DFT results

Rb2TiW3O12 (space group R-3m) by r²SCAN → mean atomic volume 14.9 Å³ per atom